Simulation summary

## isolated slab with 3 metal-atom layers built from bulk P42/nmc ZrO2 in the (101) orientation, indexed on a 3.6 × 3.6 × 5.2 Å cell, bare
r2SCAN+rVV10 results
remark: not checked against measurements
spacing between cation layers 1 and 2 (counted from the surface, mean of both faces): 2.903 Å